DFT results

| Formula | Symmetry | Case | Method | Remark | Result |
|---|---|---|---|---|---|
| a-In–Ga–Zn–O with cation ratio In:Ga:Zn = 10:1:1 | - | Ga atom (bonded to 4 O; 2.72 Å from the defect) at interstitial H (charge -1; as a hydroxyl; nearest metals Ga at 2.7 Å, Zn at 2.7 Å, In at 2.8 Å, In at 3.0 Å and In at 3.2 Å) | LAK on r2SCAN geometries | such values missed their lab check; a learned potential made the glass; it may ionize in a larger cell; metals trap two of the electrons, and in HSE06 such forms are almost never as stable as charge +1; includes a lasting rearrangement of the glass | nuclear quadrupole coupling constant C_Q of ⁷¹Ga -11.9 MHz |
| oxygen vacancy (V_O) close to the interface between amorphous Al2O3 and amorphous SiO2 | - | 2.6 Å into the amorphous Al2O3 from interface 1, total charge +2, reaction: H in the O vacancy + H on a nearby anion → the vacancy + H2 | r2SCAN | one path at one site in one model; the H2 is bound to the site; only H's modes are counted, with one too many at the saddle; not checked against measurements | zero-point energy of the transition state minus that of the reactant state, with hydrogen -0.080 eV; zero-point energy of the transition state minus that of the reactant state, with deuterium -0.057 eV; ZPE correction to the reverse activation energy (H) -0.018 eV; change in reverse barrier height due to zero-point energy, D case -0.012 eV; ZPE correction to the reaction energy (H) -0.063 eV; ΔZPE of reaction for D -0.044 eV |
| Ni at the fcc Al Σ5 (310)[001] symmetric tilt GB | - | on an Al site in the boundary plane, one solute per 1.01 nm² | r2SCAN | this method missed its lab check; may depend on the cell's size | segregation energy from substitutional solution in bulk aluminum (negative when the solute is bound) -0.53 eV |
| amorphous SiO2 with 4.1 OH/nm² | - | band of the antisymmetric C-H stretch of CH2 bonded to two C (one mode per cell) at the reacting site before the step O-H* + O-Ru(EtCp)* → (O)2Ru* + EtCpH (earlier: Ru(EtCp)(dmpd) binds at O-H and loses dmpd as Hdmpd; dmpd = 2,4-dimethylpentadienyl), simulation cell of 1.5 nm² | rev-vdW-DF2 | one small patch, and a learned potential made the glass | mean bond distance of the stretching bonds 1.105 Å |
| O-covered Ir(111) (0.25 ML, fcc sites, 2×2) | - | surface O atom (bonded to Ir, and to Nb of the adsorbate; 0.7 Å above the adsorbate-free surface's top heavy atom) beside intact adsorbed NbCl5, θ = 0.98 nm⁻² | RPBE ΔSCF on r2SCAN+rVV10 geometries | its lab check passed, but had no case like this; partly dissociated, with a bond stretched by over 18%; at best metastable, as a reacted form is lower; a bond of the surface opens | O 1s core-level binding energy relative to EF (calibrated against one experimental peak) 529.94 eV |
| the gas-phase protolysis SiHI2NH2 + NH3 → SiI2(NH2)2 + H2 | - | - | PW6B95-D3(BJ)//ωB97X-D3(BJ) | - | enthalpy change of the reaction at 298 K -63.3 kJ/mol |
| an O vacancy with 2 N in place of 2 O beside it near the interface of amorphous La2O3 on amorphous SiO2 | - | 1.8 Å into the amorphous La2O3 from interface 1 | r2SCAN | one site in one model; a metastable level in HSE06; the glass itself may hold the carrier; involves a charge at which two N have bonded as N2 or its anion; the defect moves or rebonds away from this site; includes a wider rearrangement of the stack; an unsure charge correction; the same calculation in HSE06 missed its lab check | (+2/+1) charge transition level above the a-La2O3 VBM 3.59 eV |
| Al on Si's site with added H near the interface of nitrided SiO2 on 4H-SiC(11-20) | - | Δz = 2.1 Å into 4H-SiC from interface 1 | HSE06 | one site in one model; its depth differs with its charge; not checked against measurements | passivation energy E_pass vs. H2 molecules at EF = Ev + Eg/2 of 4H-SiC (exothermic if negative) -0.73 eV |
| amorphous InGaZnO4 (cooled at 3 K/ps) | - | O atom (bonded to 2 In, 1 Ga and 1 Zn; 2.78 Å from the defect) at an O vacancy holding two H (charge 0; as two H on metals; the missing O was bonded to 2 In and 2 Zn; nearest metals In at 2.0 Å, Zn at 2.0 Å, Zn at 2.2 Å, In at 2.7 Å and Ga at 3.3 Å) | r2SCAN | such values missed their lab check; a learned potential made the glass | ¹⁷O NMR quadrupolar coupling parameter C_Q -2.94 MHz; electric field gradient asymmetry parameter 0.72 |
| ferroelectric orthorhombic hafnia | - | N–Zr complex (NO–ZrHf), charge +3, at a 3-fold site of O, C1 symmetry, local vibrational mode: the 2nd highest of 2, mainly a stretch of O-N | RPBE at r2SCAN's lattice | its lab check passed, but had no case like this; may lie within the host's longitudinal optical band | wave number within the harmonic approximation 795 cm⁻¹ |
| interfacial N dangling bond backed by three Ga, with F added, in SiO2 on the polar faces of GaN | - | d = 1.1 Å into GaN, interface 2: N-polar GaN(000-1)/SiO2 | r2SCAN | one site in one model; one charge is only metastable; a lower structure may be missing; a nearby site is lower; a lower state of another sort isn't counted; the carrier is trapped on other atoms nearby; the same calculation in HSE06 missed its lab check | thermodynamic charge-state transition energy (+1/0) from the valence band top of GaN -0.14 eV |
| Al3Cu2 | P-3m1 | C at a vacancy of Cu near Cu on Al's site, replacing one 1a Al atom | LAK + defect scattering theory | not checked against measurements; may depend on the cell's size | isotropic average of the dilute-limit defect resistivity per at.% 36.9 μΩ cm per at.% |
| an extra Be atom in amorphous W39Si23N38 | - | relaxed from the largest voids, mean over sites | r2SCAN | a learned potential made the glass | magnetic moment of Be at rest (not at a saddle point) 0 μ_B; separation of the beryllium atom from its closest neighbor in the relaxed state 1.67 Å |
| *TiF4 + *SiH3 → *TiF3 + *SiH3F on the mixed Si/Ti-terminated Ti5Si3(0001) surface | - | - | r2SCAN+rVV10//rev-vdW-DF2 | this method puts whole depositions too far uphill; run without spin, with rev-vdW-DF2's change with spin added; the program warned about an electronic state | reaction energy for separately adsorbed reactants and products -0.23 eV |
| amorphous ternary oxide containing gallium and zinc in a mole ratio of 1 to 5 | - | O atom (neighbours Zn at 1.80 Å (which has 3 O), Ga at 1.91 Å (4 O), Zn at 2.08 Å (4 O); 2.21 Å from the defect) at an O vacancy (charge +2; the missing O was bonded to 1 Ga and 3 Zn; nearest metals Ga at 2.0 Å, Zn at 2.1 Å, Zn at 2.6 Å, Zn at 2.7 Å and Ga at 3.2 Å), broadening = 1 eV, energy calibrated to expt. ZnO peak | LAK with a full core hole on r2SCAN geometries | not checked against measurements; a learned potential made the glass | O K-edge XANES peak height (absolute cross section, peak 1 of 4) 1.04 Mb; O K-edge XANES peak height (absolute cross section, 2nd of 4 peaks) 0.91 Mb; O K-edge absorption cross section at the 3rd of 4 peaks 0.49 Mb; O K-edge XAS peak cross-section (peak 4 of 4) 0.60 Mb |
| ruthenium | P63/mmc | (0001) cleavage with Os replacing Ru atoms at the fracture plane, 1 Os per 4 primitive in-plane unit cells (planar density 3.95 × 10¹⁴ cm⁻²), electrically neutral cell, fracture plane between layers initially 2.13 Å apart | r2SCAN | this method missed its lab check | E_seg per Os atom (bulk → relaxed cleavage surface, negative values weaken cohesion) 0.13 eV; relative change in relaxed cleavage energy compared with the pristine crystal 1.5 % |
| surface reaction CH3OH_ads → CH2OH_ads + H_ads on Mo(321) with 6.3 × 10¹⁴ cm⁻² of preadsorbed I | - | A = 1.11 nm² | rev-vdW-DF2 | the layer rearranges into a higher form than its reference, and a lower one may exist | C-H bond length in the transition state (breaking bond) 1.56 Å; absolute value of the transition-state imaginary frequency, frozen slab 634 cm⁻¹; q_Bader(ads) at the TS -0.31 e; ΔZPE‡ (forward) -0.17 eV |
| CN/Rh(100) | - | - | RPBE//rev-vdW-DF2 | the same calculation in rev-vdW-DF2 missed its lab check | formation energy relative to CH4(g), NH3(g) and H2(g) 2.12 eV |
| reactant complex of the gas-phase abstraction Co(tmeda)Cl2 + CH3 → Co(CH3N(CH2)CH2CH2N(CH3)CH3)Cl2 + CH4 | - | triplet; tmeda: tetramethylethylenediamine | PW6B95-D3(BJ)//ωB97X-D3(BJ) | not checked against measurements; spin-contaminated | enthalpy minus the summed enthalpies of the isolated reactants, all at 298 K -52.1 kJ/mol |
| bare anatase TiO2(101) | - | F atom (bonded to Ti of the surface; F-surface Ti 1.77 Å) of reacted XeF2 (split into Xe (with no bond to the surface) and 2 × F (on Ti)), coverage 0.86 per nm² | HSE06 ΔSCF on r2SCAN+rVV10 geometries | its lab check passed, but had no case like this; other products may be lower | BE(F 1s) relative to E_vac of the surface prior to adsorption (single-line experimental calibration) 689.25 eV |
| β-gallium(III) oxide | - | substitutional Ca impurity at the Ga site (CaGa), on Ga bonded to 6 O at 2.00 Å on average, magnetization 2 μB per cell at charge +1 and 1 μB per cell at charge 0, not the lowest-energy form at charge 0 | DD-r2SCAN + one-dimensional multiphonon theory with HSE06 coupling | the carrier changes its orbital on the way; the host also self-traps holes; from an extrapolated curve; near or past the s-wave limit, so it only shows fast capture; such values missed their lab check badly, and real capture can be far faster | hole trapping cross-section at 300 K, direct multiphonon mechanism, trap charge 0 before capture 1.9e-14 cm² |
| clean amorphous Al2O3 | - | surface O atom (bonded to 2 Al, and to Zn of the adsorbate; 0.1 Å above the adsorbate-free surface's top heavy atom; one of 2 alike) beside reacted ZnEt2 (split into C2H5Zn (on O) and C2H5 (on Al)), θ = 0.90 nm⁻² | HSE06 ΔSCF on r2SCAN+rVV10 geometries | its lab check passed, but had no case like this; one small patch, and a learned potential made the glass; other products may be lower | BE(O 1s) relative to E_vac of the surface prior to adsorption (single-line experimental calibration) 536.33 eV; O 1s core-level shift with respect to the substrate line -0.50 eV |
| interstitial O in amorphous In-Ga oxide (In:Ga = 3:1) | - | at a site where it rests at charge 0 as a peroxide ion, with O bonded to Ga at 2.04 Å, In at 2.14 Å, and O bonded to In at 2.16 Å, In at 2.32 Å, In at 2.40 Å | HSE06 | a learned potential made the glass; not checked against measurements, and a related check on crystals missed; a single hole may be bound too weakly; one site in one model; includes a lasting rearrangement of the glass | transition level ε(0/-) measured down from the CBM -0.05 eV |
| hexagonal La2O3 | P-3m1 | vanadium (V, which isn't a vacancy) on La's site, net spin 1 μB at charge +3 and 0 μB at charge +2 | HISS | - | configuration-coordinate difference ΔQ between the q = +3 and q = +2 equilibrium geometries 3.63 amu^½ Å; maximum ionic displacement between the +3 and +2 charge states 0.25 Å |
| clean (0001) surface of β-Si3N4 | - | F atom (bonded to Si, and to Si of the surface; one of 2 alike) of intact adsorbed SiF4, θ = 0.67 nm⁻² | r2SCAN ΔSCF on r2SCAN+rVV10 geometries | its lab check passed, but had no case like this; the surface is metastable, as it has a lower form; partly dissociated, with a bond stretched by over 18%; at best metastable, as a reacted form is lower | BE(F 1s) relative to E_vac of the surface prior to adsorption (single-line experimental calibration) 693.57 eV |
| the gas-phase protolysis Ti(CH3)Cl3 + HCOOH → Ti(HCOO)Cl3 + CH4 | - | - | transition-state theory with Eckart tunneling on PW6B95-D3(BJ)//ωB97X-D3(BJ) | the same calculation in ωB97M-V missed its lab check on rates | decadic logarithm of the reaction rate constant in cm³ per molecule per second at 100 °C in the high-pressure limit -19.1; decadic logarithm of the reaction rate constant in cm³ per molecule per second at 200 °C in the high-pressure limit -18.4; decadic logarithm of the reaction rate constant in cm³ per molecule per second at 300 °C in the high-pressure limit -17.8; decadic logarithm of the reaction rate constant in cm³ per molecule per second at 400 °C in the high-pressure limit -17.4 |
| 2H-aluminum nitride | - | Mg–vacancy complex (MgAl–VN), q = -1, S = 1/2, approximate Cs symmetry | HSE06 | - | sum of Al atomic spin populations 0.66 electrons; sum of Mg atomic spin populations 0.06 electrons; sum of N atomic spin populations 0.28 electrons |
| a-In–Ga–Zn–O with cation ratio In:Ga:Zn = 1:4:1 | - | Ga atom (bonded to 4 O; 2.96 Å from the defect) at an O vacancy (charge +2; the missing O was bonded to 2 Ga and 1 Zn; nearest metals Ga at 1.6 Å, Ga at 2.4 Å, Zn at 2.7 Å, Ga at 3.0 Å and Ga at 3.5 Å) | r2SCAN | not checked against measurements; a learned potential made the glass; includes a lasting rearrangement of the glass; without the cell's charged background, about 0.2 eV higher per unit of positive charge; with the core hole its sign may differ | initial-state Ga 1s binding energy relative to the average for gallium in the defect-free film 0.10 eV; initial-state ΔBE(Ga 1s) vs. the same atom without the defect 0.30 eV |
| the reaction ZrCpCl3* + SiI3* → ZrCpCl2* + SiClI3* on Si-terminated ZrSi2(021) (axes c < a < b) | - | - | rev-vdW-DF2 | the saddle has no imaginary mode on a rigid slab; close to its periodic image, so may depend on the cell's size; a lower path, on which other bonds change too, may exist | Zr-Cl bond length in the transition state (breaking bond) 3.52 Å; forming Cl-Si bond distance at the TS 2.30 Å; q_Bader(ads) at the TS -0.63 e; ΔZPE‡ (forward) -0.01 eV |
| lead selenide | Fm-3m | cleavage along the (111) plane, interlayer spacing 1.78 Å at the cut, Se termination on one face and Pb on the other | r2SCAN | on a k-mesh that may miss the band edges | computed band-gap energy at an unrelaxed cleavage opening of 0.15 Å 0.82 eV; computed band-gap energy at an unrelaxed cleavage opening of 0.3 Å 0.85 eV; computed band-gap energy at an unrelaxed cleavage opening of 0.45 Å 0.85 eV; computed band-gap energy at an unrelaxed cleavage opening of 0.6 Å 0.77 eV; computed band-gap energy at an unrelaxed cleavage opening of 0.8 Å 0.63 eV; computed band-gap energy at an unrelaxed cleavage opening of 0.96 Å 0.49 eV |
| (La, Cl) co-doped rutile TiO2 with 1 La replacing Ti and 1 Cl replacing O in 16 formula units | - | lowest-energy configuration found, relaxed to zero stress, space group Cm, parent rutile axes with a ≤ b | PBEsol | not checked against measurements; the rutile cell can't hold a distortion that may lower it; functionals disagree on whether it's polar; the cell is polar, so this may be a frozen ferroelectric's response; its symmetry isn't settled; undoped rutile TiO2 comes out much too soft; includes local shifts around the defects | P_ion (formal charges) 25.6 μC/cm² |
| gaseous Hf(CH3N(CH3)NH)I3 | - | - | ωB97X-D3(BJ) | - | μ 5.94 D |